{"compound": "Ag6Cu", "space_group": "R-3", "system": "(10-11) surface, 14.2 Å film", "method": "MGGAC", "vacuum work function [eV]": 4.14}
{"compound": "YB4", "space_group": "P4/mbm", "system": "(101) surface, 5.2 Å film", "measured": "YB4 (phase not stated): work function 3.45 eV (1890 K, effective work function, approximate, thermionic emission)", "method": "DFT (r2SCAN)", "vacuum work function [eV]": 3.97}
{"compound": "Rh3Ta", "system": "film with its surfaces parallel to the (111) planes, around 11 angstroms thick, outermost rhodium swapped out for cobalt", "method": "DFT (r2SCAN)", "vacuum work function [eV]": 4.60}
{"compound": "VNi2Ga", "space_group": "P4/mmm", "system": "(110) surface, 5.6 Å film", "method": "DFT (LDA)", "vacuum work function [eV]": 4.61}
{"compound": "orthorhombic Al2Ru3Ti", "space_group": "#65", "system": "(010)-oriented surface, 6.3 Å thin film", "method": "r2SCAN+rVV10", "vacuum work function [eV]": 4.79}
{"compound": "Au3CuIn", "space_group": "P21/c", "system": "(001) surface, 8.3 Å film", "method": "DFT (LDA)", "vacuum work function [eV]": 4.81}
{"compound": "VRu3", "space_group": "P63/mmc", "system": "(10-10) surface, 14.0 Å film", "method": "r2SCAN+SOC", "vacuum work function [eV]": 4.66}
{"compound": "tetragonal SnWV", "space_group": "#139", "system": "(101)-oriented surface, 6.2 Å thin film", "method": "DFT (r2SCAN)", "vacuum work function [eV]": 3.88}
{"compound": "rhombohedral ZnMg5", "space_group": "#155", "system": "(10-10)-oriented surface, 6.2 Å thin film", "method": "DFT (PBEsol)", "vacuum work function [eV]": 3.48}
{"compound": "monoclinic Ta3Zr2Ge4", "space_group": "#14", "system": "(010)-oriented surface, 6.9 Å thin film", "method": "DFT (PBEsol)", "vacuum work function [eV]": 3.74}
{"compound": "monoclinic TaHf5C6", "space_group": "#12", "system": "(010)-oriented surface, 14.6 Å thin film", "method": "DFT (PBEsol)", "vacuum work function [eV]": 3.48}
{"compound": "tetragonal CoZrGe", "space_group": "#129", "system": "(100)-oriented surface, 3.8 Å thin film", "method": "WC", "vacuum work function [eV]": 3.95}
{"compound": "orthorhombic Ir2Mo", "space_group": "#62", "system": "(100)-oriented surface, 7.1 Å thin film", "method": "r2SCAN+SOC", "vacuum work function [eV]": 4.97}
{"compound": "tetragonal CuTiZr", "space_group": "#129", "system": "(100)-oriented surface, 6.1 Å thin film", "method": "DFT (LDA)", "vacuum work function [eV]": 3.75}
{"compound": "tetragonal PdRhBaSb2", "space_group": "#129", "system": "(100)-oriented surface, 7.0 Å thin film", "method": "DFT (r2SCAN)", "vacuum work function [eV]": 3.62}
{"compound": "Ta2La3N6", "system": "film with its surfaces parallel to the (101) planes, around 12 angstroms thick, outermost tantalum swapped out for vanadium", "method": "DFT (r2SCAN)", "vacuum work function [eV]": 2.78}